First-principles data

## Rb2TiTeO6 (Fm-3m)
HSE06 hybrid DFT results
calculated smallest valence-to-conduction band separation at the same k-point: 2.75 eV
calculated band gap with SOC: 2.71 eV

## titanium vanadium tin carbide TiVSnC (P6_3mc)
r2SCAN meta-GGA results
remark: the magnetic order is undecided
site magnetic moment (max.): 0.47 Bohr magnetons
Js: 0.00 T
magnitude of the spin polarization at the Fermi level: 0.00 %
energy of the lowest non-ferromagnetic order relative to the ferromagnetic state: -2 meV per magnetic atom

## rock-salt nickel oxide
Boltzmann equation in the hybrid HSE06 results
proportion of lattice thermal conductivity due to interband phonon tunnelling at 300 K (Boltzmann transport, HSE06): 0.38 %
avg. phonon linewidth/frequency (300 K, BTE, HSE06): 1.52 %

## intermetallic Mg4Zr3 (I4/mmm)
r2SCAN meta-GGA results
hyperbolic window width ΔE: 0.00 eV
C*: 3
lightness L*: 81
color coordinate a*: 2
CIELAB yellow-blue coordinate b*: 2
minimum plasma energy over polarizations: 2.00 eV

## indium tin bromide InSnBr3 (R3c)
r2SCAN meta-GGA results
r2SCAN high-frequency relative permittivity: 5.23

## calcium rhodium arsenide CaRh6As4 (P-6m2), (30-31) face
r2SCAN meta-GGA results
E_surf: 1.40 J/m²

## mercury beryllium telluride Hg2BeTe3 (Cc)
r²SCAN+rVV10 results
elastic shear modulus: 20 GPa
modulus of elasticity in tension: 52 GPa

## Sc3Se3S (I4132)
r²SCAN, for the best-conducting or the mean polarisation results
lowest plasmon energy (best-conducting or mean polarization): 1.19 eV

## yttrium molybdenum germanide Y2Mo3Ge4 (Pnma), (010) face
r2SCAN meta-GGA results
E_surf: 1.43 J/m²

## cobalt indium silicide CoIn2Si2 (C2/m)
r2SCAN meta-GGA results
E_f: 0.11 eV per atom

## sodium copper phosphide Na3Cu3P2 (R-3m)
r2SCAN meta-GGA results
maximum directional lattice thermal conductivity at 300 K from the Boltzmann transport equation with r2SCAN: 1.55 W/m-K

## Zr5SiSb3 (P6_3/mcm)
the Boltzmann equation for a metal (r²SCAN, scaled by Ziman's formula, with PBEsol's spin-orbit correction) results
phonon-limited resistivity at 77 K from the Ziman formula (r2SCAN, including any spin-orbit correction): 9.11 μΩ·cm